{"compound": "α-cristobalite SiO₂(101) with 2.4 -OSi(CH3)3 nm⁻² and 2.4 OH nm⁻²", "system": "etch step (*O)Si(CH3)3 + HF(g) + H2O(g) → *OH + H2O(g) + SiF(CH3)3(g) (HF breaking the last Si-O back bond, with H2O as the proton's relay), 1.63 nm^2 surface supercell", "method": "r2SCAN+rVV10", "remark": "this method missed its lab check on barriers", "activation energy from the adsorbed state [eV]": 1.66, "E_TS − E_separated reactants [eV]": 0.17, "barrier for the reverse step, starting from the adsorbed products [eV]": 1.53}
{"compound": "monoclinic HfO2", "space_group": "P21/c", "system": "Sr on Hf's site next to interstitial H, charge 0, spin 1/2, about C1 symmetry, nucleus: Sr with 7 O at 2.30 to 2.49 Å and 1 H at 2.75 Å, part of the defect, 2.36 Å from the atom with the most spin", "method": "HSE06", "remark": "this charge is never the stable one", "Voronoi spin population of the atom [electrons]": 0.018, "s-projected spin magnetization within the atom's PAW sphere [electrons]": 0.008, "PAW-sphere p spin population of the atom [electrons]": 0.010, "d-orbital spin population in the atom's PAW sphere [electrons]": 0.010, "f-orbital spin population in the atom's PAW sphere [electrons]": 0.002}
{"compound": "diamond cubic Si", "system": "substitutional Ag atom adjacent to a H interstitial, charge 0, spin 1, about C3v symmetry, nucleus: Si with 3 Si at 2.32 to 2.33 Å and 1 Ag at 2.44 Å, with the most spin, mean of 3 alike", "method": "HSE06", "remark": "not fully relaxed", "Voronoi spin population of the atom [electrons]": 0.302, "s-projected spin magnetization within the atom's PAW sphere [electrons]": 0.012, "PAW-sphere p spin population of the atom [electrons]": 0.118, "d-orbital spin population in the atom's PAW sphere [electrons]": 0.003}
{"compound": "monoclinic ZrO₂", "system": "substitutional C impurity at the O site adjacent to a substitutional Y impurity at the Zr site, charge +2, spin 1/2, on the O site with 3 Zr at a mean 2.09 Å, about C1 symmetry, nucleus: O with 1 C at 1.40 Å and 3 Zr at 2.24 to 2.57 Å, 1.4 Å from the atom with the most spin", "method": "HSE06", "PAW-sphere p spin population of the atom [electrons]": 0.052}
{"compound": "amorphous In-Zn oxide (In:Zn = 2:1)", "system": "Zn atom (bonded to 4 O at 1.92 to 2.07 Å), defect-free, quenched sample 8", "method": "r2SCAN with semicore states", "remark": "such values missed their lab check; a learned potential made the glass", "zinc-67 quadrupolar coupling C_Q [MHz]": 18.2}
{"compound": "GaInZnO₄", "space_group": "R3m", "system": "substitutional W impurity at the In site, ordered supercell, q = +2, 1 unpaired e⁻, free carriers excluded as phonon scatterers, 1×10²⁰ defects/cm³, averaged over all directions", "method": "PBEsol (partly with r2SCAN force constants) + T-matrix and Boltzmann transport", "remark": "the same calculation in r2SCAN missed its lab check on dopants that give free carriers; the defect's scattering is probably a little low; leaves out scattering by the defect's spin or reorientation; the change in the bonds probably reaches beyond the atoms calculated; the real, disordered material conducts heat much less well; sensitive to a small gap between the defect's levels", "κ_L (300 K, defect IFC perturbation only) [W/(m·K)]": 17.1}
{"compound": "CuAl2", "space_group": "I4/mcm", "system": "Nb migration by the vacancy mechanism, on Al's site, paired with a vacancy of Al", "method": "r²SCAN", "remark": "not checked against measurements; activation energies built on it missed their lab check", "migration barrier within the (110) plane [eV]": 1.70, "upper bound on the migration barrier for three-dimensional diffusion [eV]": 3.22, "peak energy of the highest impurity–vacancy exchange step, measured from the most strongly bound impurity–vacancy pair [eV]": 1.70}
{"compound": "the gas-phase insertion Sn(CH3)4 + GeH2 → Sn(GeH2CH3)(CH3)3", "method": "transition-state theory with Eckart tunneling on r2SCAN-D4//ωB97X-D3(BJ)", "remark": "the same calculation in ωB97M-V missed its lab check on rates; may be far slower at low pressure", "log10 rate constant (cm3 molecule-1 s-1, 100 °C, high-P limit)": -12.1, "log10 rate constant (cm3 molecule-1 s-1, 200 °C, high-P limit)": -12.4, "log10 rate constant (cm3 molecule-1 s-1, 300 °C, high-P limit)": -12.6, "log10 rate constant (cm3 molecule-1 s-1, 400 °C, high-P limit)": -12.7}
{"compound": "clean 4H-SiC (112̄0)", "system": "C atom (in C2H5O; bonded to 3 H and C) of reacted EtOH (split into C2H5O (on Si) and H (on C)), θ = 0.93 nm⁻²", "method": "r2SCAN+rVV10", "remark": "other products may be lower", "r(C-H) [angstrom]": 1.09, "carbon–carbon bond length [angstrom]": 1.51, "z − z(top heavy atom of the adsorbate-free surface) [angstrom]": 3.3}
{"compound": "TiN(111)/orthorhombic Hf₀.₅Zr₀.₅O₂/TiN(111) stack", "system": "O atom (bonded to 2 Hf at 2.06 to 2.11 Å and 1 Zr at 2.07 Å; 2.4 Å from the defect's centre; 3.6 Å into the orthorhombic Hf0.5Zr0.5O2 from the electrode's outer plane that the polarization points away from) at F on O's site (1.4 Å outside the electrode's outer plane that the polarization points away from) in a stack", "method": "r2SCAN ΔSCF", "remark": "atoms' shifts narrowly missed their lab check; one small model of the interface; atoms move off their sites; the stack's own moments are left out; the oxide's binding energies are probably too high", "O 1s CEBE (zero at E_F, scale calibrated to one measured line) [eV]": 531.18}
{"compound": "A-type La₂O₃", "system": "substitutional Cu impurity at the La site, total magnetization (μB): 2 for q = +2, 1 for q = +1", "method": "DD-r2SCAN", "remark": "it has rearranged away from the named sites; the same atoms are lower as another defect; such values missed their lab check", "photon energy of vertical emission on electron capture at charge +2, if radiative [eV]": 3.80}
{"compound": "MoCl adsorbed on Si-terminated Mo3Si(110) precovered with 5.9 Si per nm²", "system": "1.35 nm² cell", "method": "rev-vdW-DF2", "shortest Mo(adsorbate)–Mo(surface) bond length [angstrom]": 2.49, "minimum adsorbate–surface Mo–Si distance [angstrom]": 2.51, "d(Mo–Cl) in the adsorbate [angstrom]": 2.31}
{"compound": "wurtzite AlN", "space_group": "P6₃mc", "system": "substitutional Ti impurity at the Al site adjacent to a H interstitial, charge +1, spin 1/2, about Cs symmetry, nucleus: Ti with 4 N at 1.94 to 2.14 Å, part of the defect and with the most spin", "method": "DD-PBE0 on HSE06 geometries", "remark": "transition-metal guests' couplings missed their lab check; this charge is never the stable one; the orbital term is left out, and may be large", "axial component of the ⁴⁷Ti hyperfine tensor, (A∥ − a_iso)/2 [MHz]": 15.5}
{"compound": "Mo", "space_group": "Im-3m", "system": "Ni-C pair (Ni on Mo's site and interstitial C), 108-site supercell", "method": "r²SCAN", "Ni–C interatomic distance (most energetically favourable geometry identified) [angstrom]": 1.83}
{"compound": "thermal ALD of Ir on Ir(100) using CpIr(C2H4)2 and N₂H₄", "system": "doses: 10 Pa for 2 s then 100 Pa for 10 s, with 5 s purges", "method": "a mean-field microkinetic model on optB88-vdW//rev-vdW-DF2 (worse than guessing on published processes)", "remark": "this model missed its lab check; the model has no sink for the precursor's carbon, so any that stays limits growth; self-limited growth", "net Ir deposition per ALD cycle at 400 °C [atoms/nm²]": 1.5}
{"compound": "uncovered (111) face of aluminum", "system": "C atom (bonded to 3 H and N; C-N 1.45 Å; one of 4 alike) of intact adsorbed Sn(NMe2)4, θ = 0.91 nm⁻²", "method": "r2SCAN ΔSCF on r2SCAN+rVV10 geometries", "remark": "not checked against measurements; partly dissociated, with a bond stretched by over 18%; at best metastable, as a reacted form is lower; the hole is probably overscreened in this small cell; a charge-transfer final state, so the main line may lie higher", "vacuum-referenced C 1s binding-energy shift (using the adsorbate-free surface work function) relative to C bonded to 3 H and N in gaseous Sn(NMe2)4 [eV]": -1.19, "final-state (screening) part of the C 1s shift (relative to C bonded to 3 H and N in gaseous Sn(NMe2)4, after adding the adsorbate-free surface's work function) [eV]": -1.47}
{"compound": "CoSi", "space_group": "P213", "system": "randomly placed interstitial O atoms, 12.0 per 100 lattice sites, begun with parallel moments", "method": "r2SCAN on PBEsol geometries", "remark": "some moments ended antiparallel, which may not be the lowest order; a cell changed shape, which a film might not allow; not fully relaxed; this functional tends to overestimate metals' moments", "site-averaged absolute magnetic moment [μ_B]": 0.19, "max. abs. site magnetic moment [μ_B]": 1.24}
{"compound": "TiSi2", "space_group": "Cmcm", "system": "Ni migration by the interstitial mechanism, axes a < c < b", "method": "r²SCAN", "remark": "not checked against measurements", "migration barrier within the (010) plane [eV]": 3.33, "upper bound on the migration barrier for three-dimensional diffusion [eV]": 3.71, "solution energy at the highest saddle point, relative to bulk Ni [eV]": 3.25}
{"compound": "V_C near the Al₂O₃/4H-SiC(0001) interface", "system": "5.9 Å into 4H-SiC from interface 2 (C face, (0001̄), 4H-SiC/Al₂O₃), site bonded to 4 Si", "method": "HISS", "remark": "one site in one model; shallow levels aren't counted", "thermodynamically stable charge state with E_F at the 4H-SiC valence band maximum [e]": 2, "stable defect charge in the n-type limit (E_F = E_CBM) of 4H-SiC [e]": -2}
{"compound": "initially bare cubic TaN(100), after adsorbing 15.6 F per nm²", "system": "removal of one surface atom as NF3(g), 0.77 nm² cell", "method": "rev-vdW-DF2//r2SCAN+rVV10", "remark": "not checked against measurements; a rebuilt layer, which a real surface needn't reach; an upper bound; its electronic state is in doubt; r2SCAN+rVV10's magnetism here may be an artefact; the slab may be too thin; the starting surface has a lower form", "lowest removal energy found among the sites, with any ligands supplied by the surface [eV]": 15.14}
{"compound": "wurtzite GaN", "space_group": "P63mc", "system": "Al on Ga's site next to interstitial N, in its lowest form at each charge", "method": "HSE06", "remark": "not checked against measurements", "(0/+) CTL above the VBM [eV]": 1.92, "pressure coefficient of the (+1/0) transition level relative to the valence band maximum [meV/GPa]": -13, "pressure coefficient of the (+1/0) transition level relative to the conduction band, as depth below the CBM [meV/GPa]": 51}
{"compound": "InAlP2 (P-4m2) with C on 12.5% of the In sites (1.4×10²¹ cm⁻³)", "system": "ordered alloy, periodic array of neutral dopants, at the undoped r2SCAN lattice, site symmetry m, no spin-orbit coupling", "method": "LAK on r2SCAN geometries", "remark": "not checked against measurements; another form is close in energy, and other methods may prefer it", "computed average energy of the spin-minority C p gap state, referenced to the valence-band maximum [eV]": 1.58, "computed bottom of the minority-spin C p level in the gap above the valence band edge [eV]": 1.36, "computed E_top of the minority-spin C p gap level − E_VBM [eV]": 1.68, "electron filling of the spin-minority C p-derived gap level [%]": 0.0, "C-projected weight of the minority-spin C p level within the bandgap [%]": 36}
{"compound": "SiO₂/Si(001) interface (model 2)", "system": "Si dangling bond (backed by three Si, a model of the Pb1 centre) near the interface, 1.1 Å into the Si from interface 2, total charge +1, reaction: Si-H → H in one of that atom's back bonds", "method": "HISS + transition-state theory with a kT/h prefactor", "remark": "one path at one site in one model; the same calculation in HSE06 missed its lab check", "log10 k_−1 (k_−1 in s⁻¹, reverse step, ZPE-corrected) at 125 °C": 7.4, "log10 k_−1 (k_−1 in s⁻¹, reverse step, ZPE-corrected) at 400 °C": 9.9}
{"compound": "P-doped silica glass (PSG, atomic P/Si = 1/8, Si₃₂P₄O₇₄ supercell)", "system": "reaction P-O + CH3OH → P-OCH3 + H-O of one molecule with one P-O bond, one typical scissile bond of 1.56 Å, first coordination shell of the attacked P: 4 O, of the leaving O: 1 P and 1 Si subtending 124°", "method": "r2SCAN+rVV10", "remark": "the glass is a bond-switching model; the highest of 2 saddles; the H passes by way of another atom; a higher saddle may lie on the way", "zero-point vibrational energy (ZPVE) correction to the saddle-point energy relative to the free molecule and the gas-free glass [eV]": -0.04}
{"compound": "barium-doped HfO₂ in the polar Pca2_1 phase, Ba on 6.25% of cation sites with compensating V_O on 3.12% of O sites", "system": "biaxially strained (-2%) (001) film, single Hf₃₀Ba₂O₆₂ SQS, coherent polarization reversal, O-crossing path through Pbcm (cation planes traversed)", "method": "LDA", "remark": "not checked against measurements", "switching barrier E_b [meV per formula unit]": 129.2, "energy difference between the reversed and initial states at fixed dopant positions [meV per formula unit]": 0.0, "½ΔP on switching, c-axis component [μC/cm2]": 59.8}
{"compound": "gas-phase oxidative-addition pathway from RhCl(CO) + H₂S to RhH(SH)Cl(CO)", "method": "ωB97X-D3(BJ)", "first reactant's Hirshfeld charge on rhodium [e]": 0.40, "length of the reacting S–H bond in the second reactant [angstrom]": 1.34, "Mayer bond order in reactant 2 of the S–H bond involved in the reaction": 0.99, "net atomic charge of S in the second reactant from Hirshfeld analysis [e]": -0.13}
{"compound": "first TS in the Si-O bond-breaking reaction of HF₂⁻(aq) with the SiO₂ model cluster SiF₃-OSi(OH)₃", "system": "1 further explicit water, etchant at 1 mol/L, associative path; at this point: Si-F forms", "method": "B3LYP-D4/C-PCM", "Si-O bond distance (bond to the leaving group) [angstrom]": 1.587, "imaginary frequency magnitude [cm⁻¹]": 93, "forming Si–F bond distance [angstrom]": 2.336, "angle of the bond being formed to the leaving-group bond [degrees]": 83}
{"compound": "MoF6 adsorbed on bare bixbyite Y2O3(111)", "system": "coverage 0.52 per nm², reacted: split into MoF5 (on O and Y) and F (on Y), 1 Mo-F bond opened", "method": "ωB97M-V//r2SCAN+rVV10", "remark": "not checked against measurements; other products may be lower", "reaction energy for chemisorption from the gas, with reaction at the surface (negative = exothermic) [eV]": -3.88}
{"compound": "IrCl(CO)₃* → Ir(CO)₃* + Cl* on Si-terminated IrSi(011) (b < a < c) with 7.6 I nm⁻² preadsorbed", "system": "cell cross-section 1.57 nm^2", "method": "harmonic transition-state theory on r2SCAN+rVV10//rev-vdW-DF2", "remark": "the same calculation in rev-vdW-DF2 missed its lab check on clean surfaces' barriers; the saddle has no imaginary mode on a rigid slab; the layer rearranges into a higher form than its reference, and a lower one may exist; may be too fast, as any rise to the separated fragments isn't counted", "log10 of the rate constant of the forward reaction in s⁻¹ at 200 °C": -13.0, "log10 of the rate constant of the forward reaction in s⁻¹ at 300 °C": -8.9, "log10 of the rate constant of the forward reaction in s⁻¹ at 400 °C": -6.1, "log₁₀ of the reaction probability per gas-surface collision at 300 °C, without blocking by the layer": -20.4}
{"compound": "tetragonal SrTiO₃(001) with SrO termination, initially bare, after exchange of 5.0 O/nm², each for 2 Cl", "system": "1.21 nm^2 surface supercell", "method": "HSE06//r2SCAN+rVV10", "remark": "a rebuilt layer, which a real surface needn't reach", "vacuum level shift relative to the unmodified surface, referenced to the electrostatic potential deep in the slab [eV]": 3.49}
{"compound": "rutile TiO₂", "space_group": "P4₂/mnm", "system": "substitutional Co impurity at the Ti site, charge +2, spin 3/2, about Cs symmetry, nucleus: Co with 6 O at 1.81 to 1.91 Å, part of the defect, 1.83 Å from the atom with the most spin", "method": "HSE06", "remark": "not checked against measurements; a lower, rearranged state exists", "⁵⁹Co nuclear quadrupole coupling constant [MHz]": 53.1, "asymmetry of the EFG tensor": 0.51}
{"compound": "alpha-Al₂O₃", "space_group": "R3̄c", "system": "substitutional Zn impurity at the Al site adjacent to an O vacancy, charge +2, spin 1/2, about C1 symmetry, nucleus: O with 3 Al at 1.84 to 2.03 Å and 1 Zn at 2.01 Å, 2.55 Å from the atom with the most spin", "method": "r2SCAN on HSE06 geometries", "Voronoi spin population of the atom [electrons]": 0.151}